Task: estimate the SCAN+rVV10 result for Zn9Te2SeC9 (P-62m).
Answer: electronic density of states near the Fermi level (within about 0.4 eV) 0.305 states/eV per atom

Q: What does AM05 give for Sn2MoZrS8 (#12) (uniaxial strain ε = +1.2% along [100])?
A: The electronic density of states near the Fermi level (within about 0.4 eV) is 0.469 states/eV per atom.

Q: What does DFT-LDA give for Pt4Hf3Ge4 (#71)?
A: The electronic density of states near the Fermi level (within about 0.4 eV) is 0.336 states/eV per atom.

Q: What does GGA-PBEsol give for Ni3Pt2CoSi6 (#99) (uniaxial strain ε = -0.5% along [110])?
A: The electronic density of states near the Fermi level (within about 0.4 eV) is 0.297 states/eV per atom, the strain energy is 0.291 meV atom⁻¹ and the applied uniaxial stress (σ > 0 for tension) is -1.491 GPa.